DFT results

According to HSE06, cesium cobalt oxide (Cs$_3$CoO$_3$) (space group Cmcm) has a highest Co on-site moment magnitude within atom-centered spheres of 2.72 μ_B and a highest O on-site moment magnitude within atom-centered spheres of 0.34 μ_B.